DFT results

When Ca₂Pd₉Bi in #123 is calculated with r2SCAN, the reflectivity (450 nm) is 55 %, the reflectivity (550 nm) is 55 %, the reflectivity (633 nm) is 54 % and the reflectivity (650 nm) is 55 %.
When Th₂Re₂Si₂C in #12 is calculated with r2SCAN, the reflectivity (450 nm) is 48 %, the reflectivity (550 nm) is 49 %, the reflectivity (633 nm) is 48 % and the reflectivity (650 nm) is 47 %.
When La2PtGa7 in P4mm is calculated with r2SCAN, the reflectivity (450 nm) is 59 %, the reflectivity (550 nm) is 59 %, the reflectivity (633 nm) is 60 % and the reflectivity (650 nm) is 60 %.
We ran r2SCAN on Sc₃Ni₈Zn in #160 and found that its reflectivity (450 nm) is 54 %, its reflectivity (550 nm) is 58 %, its reflectivity (633 nm) is 66 % and its reflectivity (650 nm) is 68 %.
When Ba₂MgAg₄Zn₃ in #115 is calculated with r2SCAN, the reflectivity (450 nm) is 73 %, the reflectivity (550 nm) is 76 %, the reflectivity (633 nm) is 72 % and the reflectivity (650 nm) is 71 %.
We ran r2SCAN on Zr3NiIr2Zn3 in P-62m and found that its reflectivity (450 nm) is 56 %, its reflectivity (550 nm) is 59 %, its reflectivity (633 nm) is 53 % and its reflectivity (650 nm) is 52 %.
We ran r2SCAN on NbAuZn in I4mm and found that its reflectivity (450 nm) is 51 %, its reflectivity (550 nm) is 51 %, its reflectivity (633 nm) is 53 % and its reflectivity (650 nm) is 53 %.
When Mg₈Pt₂Zn in #71 is calculated with r2SCAN, the reflectivity (450 nm) is 69 %, the reflectivity (550 nm) is 66 %, the reflectivity (633 nm) is 66 % and the reflectivity (650 nm) is 67 %.
When SrPdAuSi2 in I-4m2 is calculated with r2SCAN, the reflectivity (450 nm) is 35 %, the reflectivity (550 nm) is 50 %, the reflectivity (633 nm) is 55 % and the reflectivity (650 nm) is 55 %.
We ran r2SCAN on ScZrAs₂ in #166 and found that its reflectivity (450 nm) is 39 %, its reflectivity (550 nm) is 38 %, its reflectivity (633 nm) is 35 % and its reflectivity (650 nm) is 34 %.
When NiRh2Pt in P4/mmm is calculated with r2SCAN, the reflectivity (450 nm) is 73 %, the reflectivity (550 nm) is 76 %, the reflectivity (633 nm) is 78 % and the reflectivity (650 nm) is 78 %.
We ran r2SCAN on Zr₃Mn₂Pd in #123 and found that its reflectivity (450 nm) is 45 %, its reflectivity (550 nm) is 54 %, its reflectivity (633 nm) is 55 % and its reflectivity (650 nm) is 55 %.
We ran r2SCAN on TiCrMnAl in #216 and found that its reflectivity (450 nm) is 50 %, its reflectivity (550 nm) is 53 %, its reflectivity (633 nm) is 54 % and its reflectivity (650 nm) is 54 %.
We ran r2SCAN on NbPd₉Ga₂ in #123 and found that its reflectivity (450 nm) is 60 %, its reflectivity (550 nm) is 65 %, its reflectivity (633 nm) is 65 % and its reflectivity (650 nm) is 65 %.
When Pt7InP2 in I4/mmm is calculated with r2SCAN, the reflectivity (450 nm) is 53 %, the reflectivity (550 nm) is 57 %, the reflectivity (633 nm) is 57 % and the reflectivity (650 nm) is 58 %.
We ran r2SCAN on MgHfRhPt in F-43m and found that its reflectivity (450 nm) is 37 %, its reflectivity (550 nm) is 34 %, its reflectivity (633 nm) is 49 % and its reflectivity (650 nm) is 54 %.
When Ba4Sb2N in I4/mmm is calculated with r2SCAN+rVV10, the reflectivity (450 nm) is 31 %, the reflectivity (550 nm) is 33 %, the reflectivity (633 nm) is 27 % and the reflectivity (650 nm) is 26 %.
When TaNb₂W₂ in #63 is calculated with r2SCAN, the reflectivity (450 nm) is 53 %, the reflectivity (550 nm) is 55 %, the reflectivity (633 nm) is 58 % and the reflectivity (650 nm) is 59 %.
We ran r2SCAN on Zr₂NiIr in #38 and found that its reflectivity (450 nm) is 50 %, its reflectivity (550 nm) is 54 %, its reflectivity (633 nm) is 57 % and its reflectivity (650 nm) is 57 %.
We ran r2SCAN on Sc₂Ni₃B₆ in #65 and found that its reflectivity (450 nm) is 50 %, its reflectivity (550 nm) is 53 %, its reflectivity (633 nm) is 56 % and its reflectivity (650 nm) is 57 %.
When Ta₄RhPt₃ in #12 is calculated with r2SCAN, the reflectivity (450 nm) is 55 %, the reflectivity (550 nm) is 60 %, the reflectivity (633 nm) is 60 % and the reflectivity (650 nm) is 59 %.
When Y₂AlSn₂ in #71 is calculated with r2SCAN, the reflectivity (450 nm) is 51 %, the reflectivity (550 nm) is 49 %, the reflectivity (633 nm) is 52 % and the reflectivity (650 nm) is 53 %.
When Mg3Pd2PtIn3 in P-62m is calculated with r2SCAN, the reflectivity (450 nm) is 58 %, the reflectivity (550 nm) is 63 %, the reflectivity (633 nm) is 71 % and the reflectivity (650 nm) is 71 %.
We ran r2SCAN on Pd₅InBi₂ in #139 and found that its reflectivity (450 nm) is 59 %, its reflectivity (550 nm) is 59 %, its reflectivity (633 nm) is 62 % and its reflectivity (650 nm) is 62 %.